Calculated properties

| crystal | space group | case | method | remark | E_form [eV] |
|---|---|---|---|---|---|
| PtTe₂ | P3̄m1 | neutral Pt interstitial, 27-atom supercell, Pt-rich conditions | MACE-MPA-0 (machine-learned potential) | - | 0.78 |
| SnGeO₄ | Cmmm | neutral Sn on the Ge site, 24-atom supercell, referenced to the pure elements | RPBE | doubtful: it includes the strain energy of another functional's geometry | 0.49 |
| TaNbC2 | P-6m2 | neutral Ta vacancy, 32-atom cell, from the pure elements | PET-OMAD-S (machine-learned potential) | - | 5.17 |
| Hf2ZrSe3Te3 | P3m1 | neutral Te vacancy (site 3 of 3), 36-atom cell, from the pure elements | PET-OMAD-S (machine-learned potential) | doubtful: it includes the strain energy of another functional's geometry | 2.86 |
| GeSb2Se2Te2 | R3m | neutral Sb vacancy (next to 3 Se and 3 Te), 28-atom cell, from the pure elements | LDA | doubtful: it includes the strain energy of another functional's geometry | 1.72 |
| orthorhombic PtSi | Pnma | neutral vacancy on the Pt sublattice, 32-atom supercell, Pt-rich conditions | PBEsol | - | 1.85 |
| In2AlNAs2 | Imm2 | neutral N vacancy, 30-atom cell, from the pure elements | r2SCAN | - | 0.67 |
| PtSeTe | P3m1 | neutral Se on the Te site, 27-atom supercell, referenced to the pure elements | PBE | doubtful: it includes the strain energy of another functional's geometry | -0.15 |
| Ga₃P₂As | P3m1 | neutral As on the P site (site 2 of 2), 24-atom supercell, referenced to the pure elements | PET-OMat-S (machine-learned potential) | - | 0.20 |
| SrZrAs2 | R-3m | neutral Zr vacancy, 28-atom cell, from the pure elements | PBEsol | - | 5.92 |
| Co3NiSi8 | Cmmm | neutral Co vacancy (site 2 of 2), 24-atom cell, from the pure elements | PBE | - | 2.66 |
| Re₂MoO₉ | Cmmm | neutral vacancy on the Re sublattice, 24-atom supercell, referenced to the pure elements | PBE | doubtful: it includes the strain energy of another functional's geometry | 12.00 |